tetragonal ZrO2(100)/c-BN(110) heterostructure; r2SCAN+rVV10 with HSE06 band edges; valence band offset (film relative to the substrate) -1.67 eV; conduction band offset (film relative to the substrate) -1.77 eV
Pnma AlO2H(100) on Pnma GaO2H(100); r2SCAN+rVV10 with HSE06 band edges; valence band offset (film relative to the substrate) 0.378 eV; conduction band offset (film relative to the substrate) 2.70 eV
4H-CdBr2(0001) [4H polytype]/cubic InP(111)B heterostructure; r2SCAN+rVV10 with HSE06 band edges; valence band offset (film relative to the substrate) -3.13 eV; conduction band offset (film relative to the substrate) -0.628 eV
Fm-3m KCl(100) on I4/mmm Ca4P2O(001); r2SCAN+rVV10 with HSE06 band edges; valence band offset (film relative to the substrate) -4.20 eV; conduction band offset (film relative to the substrate) 0.358 eV
orthorhombic CaTiO3(100)/tetragonal CuAlS2(110) heterostructure; r2SCAN+rVV10 with HSE06 band edges; valence band offset (film relative to the substrate) -2.79 eV; conduction band offset (film relative to the substrate) -2.00 eV
orthorhombic BaZnF4(010)/SiC(100) [F-43m] heterostructure; r2SCAN+rVV10 with HSE06 band edges; valence band offset (film relative to the substrate) -4.32 eV; conduction band offset (film relative to the substrate) 0.626 eV
cubic LiBr(100)/tetragonal SrMoO4(001) heterostructure; r2SCAN+rVV10 with HSE06 band edges; valence band offset (film relative to the substrate) 1.60 eV; conduction band offset (film relative to the substrate) 2.55 eV
tetragonal ZnSnP2(110)/half-Heusler LiZnP(110) heterostructure; r2SCAN+rVV10 with HSE06 band edges; valence band offset (film relative to the substrate) -0.300 eV; conduction band offset (film relative to the substrate) -0.434 eV
rhombohedral CdCl2(0001)/cubic CdTe(100) heterostructure, lattice match 2; r2SCAN+rVV10 with HSE06 band edges; valence band offset (film relative to the substrate) -3.72 eV; conduction band offset (film relative to the substrate) -0.145 eV
hexagonal BN(0001)/trigonal BaMg2Sb2(0001) heterostructure; r2SCAN+rVV10 with HSE06 band edges; valence band offset (film relative to the substrate) -3.01 eV; conduction band offset (film relative to the substrate) 1.34 eV
monoclinic Cu2SnS3(010)/monoclinic Cu2GeSe3(010) heterostructure, lattice match 2; r2SCAN+rVV10 with HSE06 band edges; valence band offset (film relative to the substrate) -0.159 eV; conduction band offset (film relative to the substrate) -0.0402 eV
cubic LiCl(100)/cubic C(100) heterostructure; r2SCAN+rVV10 with HSE06 band edges; valence band offset (film relative to the substrate) -1.57 eV; conduction band offset (film relative to the substrate) 1.02 eV
InSe(0001) [P6_3/mmc]/orthorhombic InS(010) heterostructure, lattice match 2; r2SCAN+rVV10 with HSE06 band edges; valence band offset (film relative to the substrate) 1.10 eV; conduction band offset (film relative to the substrate) 0.336 eV
cubic SrO(100)/cubic Rb2TeCl6(100) heterostructure; r2SCAN+rVV10 with HSE06 band edges; valence band offset (film relative to the substrate) 0.551 eV; conduction band offset (film relative to the substrate) 2.25 eV
hexagonal BeO(0001)B/trigonal MgO2H2(0001) heterostructure, lattice match 2; r2SCAN+rVV10 with HSE06 band edges; valence band offset (film relative to the substrate) 0.997 eV; conduction band offset (film relative to the substrate) 4.05 eV
TiO2(112) [I4_1/amd]/orthorhombic Sb2S3(100) heterostructure; r2SCAN+rVV10 with HSE06 band edges; valence band offset (film relative to the substrate) -2.62 eV; conduction band offset (film relative to the substrate) -0.814 eV